Computed values

At the PBEsol + transition-state theory with r2SCAN vibrations level, the Al vacancy in Al-Hf compound Al₃Hf (space group I4/mmm) (Strukturbericht D0_22) (remark: the same calculation in r2SCAN missed its lab check on diffusion in compounds) shows a log10 of the defect diffusion coefficient along the c axis in cm²/s at 300 °C of -11.2. According to PBEsol + transition-state theory with r2SCAN vibrations, the Al vacancy in Al-Ni compound Al₃Ni (space group Pnma) (remark: the same calculation in r2SCAN missed its lab check on diffusion in compounds) has a log10 of the defect diffusion coefficient along the c axis in cm²/s at 300 °C of -5.2.